{"formula": "Pt2NiPdAu2Ga2", "sg": "P4mm", "xc": "RPA@r²SCAN", "energy of mixing from PtPdAuGa and PtNiAuGa in the P4mm structure [meV/atom]": 27.21}
{"formula": "MnNiZn₆", "sg": "P4/mmm, tetragonal", "case": "Co-for-Ni substitution, 1 in every 4 substituted", "xc": "r²SCAN+rVV10", "density of states within about 0.4 eV of the Fermi level [states/eV per atom]": 0.340, "spin polarisation near the Fermi level [%]": -14.54, "largest spin moment on one atom [μB]": 3.599}
{"formula": "Ca₄OCl₆", "sg": "P6₃mc, hexagonal", "xc": "r²SCAN+D3(BJ)", "theoretical widest gap near the Fermi level [eV]": 6.144, "theoretical gap between filled and empty levels [eV]": 6.144}
{"formula": "Pd8Si2S", "sg": "P-1", "case": "neutral Si vacancy, 33-atom cell, from the pure elements", "xc": "MACE-MPA-0 (machine-learned potential)", "remark": "doubtful: it relaxed to a cell whose proportions differ from the given one's by over 8%", "formation energy [eV]": 2.5}
{"formula": "SrCa2Pt9", "sg": "R-3m", "case": "Zr substituting for Sr, 1 in 4", "xc": "vdW-DF2", "density of states within about 0.4 eV of the Fermi level [states/eV per atom]": 0.606}
{"formula": "MgInAlTe₄", "sg": "I4̄, tetragonal", "case": "Ti-for-In substitution, 1 in every 5 substituted", "xc": "DFT-LDA", "theoretical gap between filled and empty levels [eV]": 0.159}
{"formula": "ScCr₆Ge₆", "sg": "P6/mmm, hexagonal", "xc": "r2SCAN meta-GGA", "volume [Å³ per atom]": 14}
{"formula": "Ti₂Pt₂In(100) surface", "sg": "P4/mbm, tetragonal", "case": "t_film = 11.0 Å", "xc": "vdW-DF-C09", "density of states within about 0.2 eV of the Fermi level [states/eV per atom]": 1.020}
{"formula": "KV₂Cl₆", "sg": "P3̄1m, trigonal", "xc": "MS-PBEl", "density of states within about 0.4 eV of the Fermi level [states/eV per atom]": 0.381, "spin polarisation near the Fermi level [%]": 100, "largest spin moment on one atom [μB]": 2.306}
{"formula": "Sn7Ge6Si3", "sg": "Pm", "case": "neutral Ge-on-Si antisite (site 1 of 3), 32-atom cell, from the pure elements", "xc": "DFT (PBEsol)", "formation energy [eV]": -0.1}
{"formula": "BeSnSb2", "case": "(110) film, about 11 Å thick (on the ordered crystal's own axes), with P for the outermost Sb", "xc": "DFT (PBEsol)", "mean distance to the nearest neighbour [Å]": 2.387, "height between the outermost atoms [Å]": 8.296, "distance from a replaced site to the nearest atom of the rest of the film [Å]": 2.137}
{"formula": "Hf₄Co₇Ge₆", "sg": "Im3̄m, cubic", "case": "Ti-for-Hf substitution, 1 in every 8 substituted", "xc": "r2SCAN meta-GGA", "substitution energy [eV]": 0.4}